According to LDA, an isolated sheet of CoTeI [P2_1/m, no. 11] (1L) has an electron affinity of 4.5 eV.